crystal	symmetry	method	remark	result
NdTl3	Pm-3m	DFT (r2SCAN)	-	C_abs/V of a small sphere in water (400–700 nm) 16 μm²/μm³; C_abs/V of a small sphere in water (700–1350 nm) 3.4 μm²/μm³
τ-boride Ni21B6Sb2	-	DFT (r2SCAN)	metallic, and in good metals electrons carry most of the heat	bulk modulus divided by modulus of rigidity 2.95; vl 6.18 km/s; vt 2.99 km/s; Debye velocity 3.36 km/s; T_Debye 464 K; minimum lattice thermal conductivity 1.5 W m⁻¹ K⁻¹